DFT results

HSE06 on r2SCAN geometries gives a Ga atom (bonded to 4 O; 3.92 Å from the defect) at an O vacancy (charge 0; the missing O was bonded to 1 Ga and 2 Zn; nearest metals Ga at 1.5 Å, Zn at 1.7 Å, Zn at 2.8 Å, In at 3.1 Å and Ga at 3.6 Å) in a-InGaZnO4 at a low density of 4.75 g/cm³ (remark: such values missed their lab check; a learned potential made the glass) a ⁷¹Ga quadrupole coupling C_Q (eQV_zz/h) of 33.3 MHz.